Computed values

At the PBE0-D3(BJ)//ωB97X-D3(BJ) level, the CHF₂CF₂CHF + H⁺ + 2e⁻ channel in the electron ionization of gas-phase CHF₂CF₂CH₂F (parent molecule: 1,1,2,2,3-pentafluoropropane) shows a thermochemical threshold E_th(0 K) of 17.74 eV.
According to PBE0-D3(BJ)//ωB97X-D3(BJ), O atom elimination from WO₂F upon gas-phase electron capture to leave the WOF⁻ anion (remark: not checked against measurements; a ground state's spin is unsure) has a thermochemical threshold E_th(0 K) of 5.36 eV.
According to ωB97M-V//ωB97X-D3(BJ), the gas-phase dissociative ionization e⁻ + SnCl4(thf) → SnCl4⁺ + THF + 2 e⁻ (thf: tetrahydrofuran) (remark: not checked against measurements) has a thermochemical threshold E_th(0 K) of 11.85 eV.
According to r2SCAN-D4//ωB97X-D3(BJ), the gas-phase electron–YI₃ collision process yielding the YI₂⁺ fragment ion, a neutral I atom and 2 free electrons (remark: not checked against measurements) has a thermochemical threshold E_th(0 K) of 10.30 eV.
At the B2GP-PLYP-D3(BJ)//ωB97X-D3(BJ) level, ZrCl₄⁻ formation from gaseous ZrCl₄(OH₂) by electron-induced dipolar dissociation with loss of H₂O⁺ (remark: not checked against measurements) shows a thermochemical threshold E_th(0 K) of 11.58 eV.
According to PBE0-D3(BJ)//ωB97X-D3(BJ), the gas-phase dissociative ionization e⁻ + MoCl3(OiPr) → MoCl3 + OiPr⁺ (rearranged) + 2 e⁻ (remark: not checked against measurements) has a thermochemical threshold E_th(0 K) of 8.99 eV.
According to ωB97M-V//ωB97X-D3(BJ), Cl atom elimination from SiHFClI upon gas-phase electron capture to leave the SiHFI⁻ anion (remark: not checked against measurements) has a thermochemical threshold E_th(0 K) of 2.33 eV.
At the ωB97M-V//ωB97X-D3(BJ) level, the dissociation of an isolated CF₃NF₂ molecule into NF₂CF₂ and F⁻ upon capture of a free electron (parent molecule: pentafluoromethylamine) (remark: not checked against measurements) shows a thermochemical threshold E_th(0 K) of 2.09 eV.
According to r2SCAN-D4//ωB97X-D3(BJ), the gas-phase electron–MgBr₂ collision process yielding the MgBr⁺ fragment ion, a neutral Br atom and 2 free electrons (remark: not checked against measurements) has a thermochemical threshold E_th(0 K) of 11.78 eV.
At the CCSD(T)//ωB97X-D3(BJ) level, the Mg⁺ + F + 2e⁻ channel of gas-phase MgF electron ionization (remark: not checked against measurements) shows a thermochemical threshold E_th(0 K) of 12.13 eV.
At the ωB97M-V//ωB97X-D3(BJ) level, the gas-phase electron-impact dissociative ionization e + AlH₂(SH) → AlH₂⁺ + SH + 2e (remark: not checked against measurements) shows a thermochemical threshold E_th(0 K) of 11.15 eV.
At the r2SCAN-D4//ωB97X-D3(BJ) level, electron-impact ion-pair formation from gas-phase SbHCl giving SbCl⁺ and H⁻ (remark: not checked against measurements) shows a thermochemical threshold E_th(0 K) of 10.28 eV.
At the PBE0-D3(BJ)//ωB97X-D3(BJ) level, electron-impact ion-pair formation from gas-phase NbCl₄(NCO) giving NbCl₃(NCO)⁺ and Cl⁻ (remark: not checked against measurements) shows a thermochemical threshold E_th(0 K) of 7.02 eV.
At the ωB97M-V//ωB97X-D3(BJ) level, the OsO₃F + F⁺ + 2e⁻ channel in the electron ionization of gas-phase OsO₃F₂ (remark: not checked against measurements) shows a thermochemical threshold E_th(0 K) of 20.28 eV.
At the PBE0-D3(BJ)//ωB97X-D3(BJ) level, Cl atom elimination from BCl₂I upon gas-phase electron capture to leave the BClI⁻ anion (remark: not checked against measurements) shows a thermochemical threshold E_th(0 K) of 3.44 eV.
At the CCSD(T)//ωB97X-D3(BJ) level, Cl atom elimination from ZrCl(OH)₃ upon gas-phase electron capture to leave the Zr(OH)₃⁻ anion (remark: not checked against measurements) shows a thermochemical threshold E_th(0 K) of 4.75 eV.
At the B2GP-PLYP-D3(BJ)//ωB97X-D3(BJ) level, the gas-phase dissociative ionization e⁻ + Sn(CH2Ph)Cl3 → Sn(CH2Ph)Cl2 + Cl⁺ + 2 e⁻ (remark: not checked against measurements) shows a thermochemical threshold E_th(0 K) of 16.51 eV.
According to B2GP-PLYP-D3(BJ)//ωB97X-D3(BJ), electron-impact ion-pair formation from gas-phase TaH₂Cl giving TaH₂⁺ and Cl⁻ (remark: not checked against measurements) has a thermochemical threshold E_th(0 K) of 9.10 eV.
At the r2SCAN-D4//ωB97X-D3(BJ) level, fragmentation of a free NbS molecule into Nb⁺ + S⁻ by inelastic electron scattering (remark: not checked against measurements; an atom's spin-orbit lowering may be too small) shows a thermochemical threshold E_th(0 K) of 10.33 eV.
At the CCSD(T)//ωB97X-D3(BJ) level, the gas-phase electron–BF(OH)₂ collision process yielding the B(OH)₂⁺ fragment ion, a neutral F atom and 2 free electrons (remark: not checked against measurements) shows a thermochemical threshold E_th(0 K) of 14.05 eV.
At the B2GP-PLYP-D3(BJ)//ωB97X-D3(BJ) level, the gas-phase dissociative electron attachment e⁻ + SiH2(tBu) → SiH(tBu) + H⁻ (remark: not checked against measurements) shows a thermochemical threshold E_th(0 K) of 2.41 eV.
According to B2GP-PLYP-D3(BJ)//ωB97X-D3(BJ), the gas-phase dissociative electron attachment e⁻ + SiF3(hfac) → SiF3⁻ + hfac (hfac: hexafluoroacetylacetonato) (remark: not checked against measurements) has a thermochemical threshold E_th(0 K) of 2.45 eV.
According to B2GP-PLYP-D3(BJ)//ωB97X-D3(BJ), the gas-phase dissociative electron attachment e⁻ + HfCl3(OtBu) → HfCl2(OtBu) + Cl⁻ (remark: not checked against measurements) has a thermochemical threshold E_th(0 K) of 1.84 eV.
According to CCSD(T)//ωB97X-D3(BJ), the gas-phase dissociative electron attachment e⁻ + LiMe → Li + CH3⁻ (remark: not checked against measurements) has a thermochemical threshold E_th(0 K) of 1.98 eV.